Computed values

Neutral antisite Be on the Ge sublattice (Be_{Ge}) (site 2 of 2) in BeGeAsP (Pm, #6) (vs. pure elements, 32 atoms/cell) was studied in rSCAN (remark: doubtful: it includes the strain energy of another functional's geometry), where its formation energy equals 0.4 eV.

The neutral Al vacancy (V_{Al}) in ScInAlN3 (scandium indium aluminum nitride) (P3m1, #156) (vs. pure elements, 24 atoms/cell) was studied in PET-OMat-S (machine-learned potential), where its formation energy equals 6.9 eV.

Neutral antisite Te on the Pt sublattice (Te_{Pt}) (site 1 of 4) in Pt4Se5Te3 (P3m1, #156) (vs. pure elements, 36 atoms/cell) was studied in PBE (remark: doubtful: it includes the strain energy of another functional's geometry), where its formation energy equals 1.9 eV.

Within PBE, the neutral Si vacancy (V_{Si}) (6-fold site) in TiReSi (titanium rhenium silicide) (P-62m, #189) (vs. pure elements, 27 atoms/cell) is found to have a formation energy of 4.2 eV.

Neutral antisite C on the Si sublattice (C_{Si}) (3-fold site) in Si2CGe (R3m, #160) (vs. pure elements, 28 atoms/cell) was studied in PET-OMAD-S (machine-learned potential), where its formation energy equals 4.8 eV.

The neutral Si vacancy (V_{Si}) (site 2 of 2) in Ti3Al3Si2C4 (P3m1, #156) (vs. pure elements, 48 atoms/cell) was studied in PBEsol, where its formation energy equals 1.0 eV.

Within PBEsol, a neutral O vacancy in calcite CaCO3 (R-3c) (30-atom cell, from the pure elements) is found to have a formation energy of 5.0 eV.

Within PBEsol, neutral antisite Co on the Pt sublattice (Co_{Pt}) in CoPtSi4 (cobalt platinum silicide) (R-3m, #166) (vs. pure elements, 24 atoms/cell) is found to have a formation energy of 0.1 eV.

Within r²SCAN+D3(BJ), neutral antisite S on the Mo sublattice (S_{Mo}) (next to 6 Se) in molybdenum sulfide selenide (P-3m1, #164) (vs. pure elements, 36 atoms/cell) is found to have a formation energy of 5.4 eV.

A neutral Se vacancy (site 1 of 2) in W2MoS4Se2 (P3m1) (36-atom cell, from the pure elements) was studied in PBE+D3(BJ), where its formation energy equals 2.8 eV.

Neutral antisite As on the P sublattice (As_{P}) (site 3 of 4) in In3Ga2P4As (Cm, #8) (vs. pure elements, 30 atoms/cell) was studied in PBEsol (remark: doubtful), where its formation energy equals 0.2 eV.

Within PET-OMat-S (machine-learned potential), neutral antisite Sc on the In sublattice (Sc_{In}) (site 2 of 2) in Sc2In2AlN5 (scandium indium aluminum nitride) (Imm2, #44) (vs. pure elements, 30 atoms/cell) is found to have a formation energy of -4.7 eV.

Within PET-OMat-S (machine-learned potential), a neutral N-on-C antisite in Ta4CN (P-3m1) (24-atom cell, from the pure elements) is found to have a formation energy of -0.8 eV.

The neutral C vacancy (V_{C}) in Sn3SiC4 (P-43m, #215) (vs. pure elements, 32 atoms/cell) was studied in PBEsol, where its formation energy equals 1.5 eV.

The neutral La vacancy (V_{La}) (site 2 of 3) in La3YO6 (lanthanum yttrium oxide) (Cm, #8) (vs. pure elements, 30 atoms/cell) was studied in LDA, where its formation energy equals 13.0 eV.

Within PBEsol, a neutral Cd interstitial in Cd2SSe (R-3m) (28-atom cell, from the pure elements) is found to have a formation energy of 1.5 eV.

Within r2SCAN, the neutral W vacancy (V_{W}) in WTiN2 (tungsten titanium nitride) (P-3m1, #164) (vs. pure elements, 36 atoms/cell) (remark: doubtful: it includes the strain energy of another functional's geometry) is found to have a formation energy of 1.2 eV.

Within PBEsol, a neutral Ti vacancy in rutile TiO2 (P42/mnm) (24-atom cell, O-rich) (remark: doubtful) is found to have a formation energy of 5.7 eV.

Within PBE, neutral antisite Si on the Ge sublattice (Si_{Ge}) (site 5 of 9) in Ge9Si (Cm, #8) (30-atom host supercell, Si-rich regime) (remark: doubtful: it includes the strain energy of another functional's geometry) is found to have a formation energy of 0.0 eV.

Neutral antisite As on the Ga sublattice (As_{Ga}) (next to 2 As and 2 Sb) in Ga3AsSb2 (Imm2, #44) (vs. pure elements, 30 atoms/cell) was studied in PBE, where its formation energy equals 1.4 eV.

The neutral Be vacancy (V_{Be}) (next to 4 Se) in CdBe4SSe4 (Imm2, #44) (vs. pure elements, 30 atoms/cell) was studied in PBE+D3(BJ) (remark: doubtful: it includes the strain energy of another functional's geometry), where its formation energy equals 3.5 eV.

The neutral Cd vacancy (V_{Cd}) (site 1 of 4) in Cd4SSe3 (Cm, #8) (vs. pure elements, 32 atoms/cell) was studied in r2SCAN (remark: doubtful: it includes the strain energy of another functional's geometry), where its formation energy equals 3.8 eV.

Neutral antisite B on the P sublattice (B_{P}) (next to 3 Al and 1 Ga) in Al6GaBP8 (I-4m2, #119) (vs. pure elements, 32 atoms/cell) was studied in PBEsol, where its formation energy equals 3.4 eV.

Within LAK, the neutral Mo vacancy (V_{Mo}) in Mo-Pt-Al compound Mo6PtAl (Pm-3, #200) (vs. pure elements, 32 atoms/cell) (remark: doubtful: it includes the strain energy of another functional's geometry) is found to have a formation energy of 2.6 eV.

A neutral N vacancy (next to 1 Al and 3 In) in InAlN2 (P3m1) (36-atom cell, from the pure elements) was studied in PBE, where its formation energy equals 1.7 eV.

Within PBE+D3, a neutral Li vacancy (site 1 of 3) in Li3Ag3Cl5Br (P3m1) (36-atom cell, from the pure elements) (remark: doubtful: it includes the strain energy of another functional's geometry) is found to have a formation energy of 3.9 eV.

The neutral Mo vacancy (V_{Mo}) (next to 4 S and 2 Se) in WMo3S5Se3 (Pm, #6) (vs. pure elements, 24 atoms/cell) was studied in PBE+D3(BJ), where its formation energy equals 5.8 eV.

Within LDA, neutral antisite Sc on the Ge sublattice (Sc_{Ge}) (site 2 of 2) in ScGe2SbTe5 (P3m1, #156) (vs. pure elements, 36 atoms/cell) (remark: doubtful: it includes the strain energy of another functional's geometry) is found to have a formation energy of -2.0 eV.

Within PBE+D3, the neutral Se vacancy (V_{Se}) (site 1 of 5) in In6Se5S (Cm, #8) (vs. pure elements, 36 atoms/cell) (remark: doubtful: it includes the strain energy of another functional's geometry) is found to have a formation energy of 2.1 eV.

Within PBE, neutral antisite Hf on the Zr sublattice (Hf_{Zr}) in a sheet of HfZrSnSe6 (hafnium zirconium tin selenide) (vs. pure elements, 36 atoms/cell) (remark: doubtful: it includes the strain energy of another functional's geometry) is found to have a formation energy of -0.1 eV.

Within optB88-vdW, the neutral Mg vacancy (V_{Mg}) in MgZn4O5 (magnesium zinc oxide) (R-3m, #166) (vs. pure elements, 40 atoms/cell) (remark: doubtful: it includes the strain energy of another functional's geometry) is found to have a formation energy of 7.5 eV.

Within PET-OMat-S (machine-learned potential), a neutral Nb-on-Al antisite (site 2 of 2) in Al4TaNb3O16 (Immm) (24-atom cell, from the pure elements) is found to have a formation energy of 1.5 eV.